Simulation summary

compound & system & method & remark & result \\
\hline
Si(100)-(2×1), with one OH and one H on each dimer, and every OH on the same side of the row & F atom (bonded to Si of the surface; one of 3 alike) of reacted ClF3 (split into Cl (on Si) and 3 × F (on Si)), coverage 0.85 per nm² & PBEsol ΔSCF on r²SCAN+rVV10 geometries & other products may be lower & F 1s XPS binding energy referred to the vacuum level of the surface before adsorption and calibrated to a single measured peak 689.57 eV \\
amorphous SiO2 with 4.1 OH per nm² & F atom (bonded to O of the surface) of reacted F2 (split into F (on Si) and FHO (with OH from the slab, with no bond to the surface)), coverage 0.69 per nm² & PBEsol ΔSCF on r²SCAN+rVV10 geometries & its lab check passed, but had no case like this; one small patch, and a learned potential made the glass; the surface is metastable, as it has a lower form; other products may be lower; less sure, as electrons probably drifted into a level that the hole pulls down & F 1s XPS binding energy referred to the vacuum level of the surface before adsorption and calibrated to a single measured peak 692.59 eV \\
Ru(0001) slab with H adatoms in threefold fcc sites at full monolayer coverage & F atom (bonded to 3 Ru of the surface) of reacted XeF2 (split into Xe (with no bond to the surface), F (on Ru) and HF (with H from the slab, with no bond to the surface)), adsorbed at a surface density of 0.99 × 10¹⁴ per cm² & r²SCAN ΔSCF on r²SCAN+rVV10 geometries & its lab check passed, but had no case like this; other products may be lower & F 1s core-level binding energy relative to EF (calibrated against one experimental peak) 682.95 eV \\
β-Si₃N₄(0001) (6.0 NH₂/nm², 6.0 NH/nm²) & F atom (bonded to Cl; accepting an H bond from N; one of 3 alike) of intact adsorbed ClF3, adsorbed at a surface density of 0.67 × 10¹⁴ per cm² & r²SCAN ΔSCF on r²SCAN+rVV10 geometries & its lab check passed, but had no case like this; at best metastable, as a reacted form is lower; less sure, as electrons probably drifted into a level that the hole pulls down & F 1s XPS binding energy referred to the vacuum level of the surface before adsorption and calibrated to a single measured peak 688.01 eV \\